crystal, symmetry, functional, result
Al3RhLa, I4mm, DFT-r2SCAN, V_zz at the La nucleus 9.04 ×10²¹ V/m²; asymmetry parameter of the electric field gradient at La 0.00; magnitude of e²qQ/h at the La site 45.0 MHz; frequency of the uppermost La NQR line 9.65 MHz
Cs2GeSe4, C2/m, r²SCAN+rVV10, average electron effective mass 0.97 m_e
La3Rb4SbS8, R-3m, DFT-HSE06, theoretical bandgap energy 2.84 eV
Nb2Fe3Zn, P63/mmc, DFT-r2SCAN, Bader volume averaged over Nb sites 15.2 Å3; Bader volume averaged over Fe sites 13.0 Å3; Bader volume averaged over Zn sites 13.0 Å3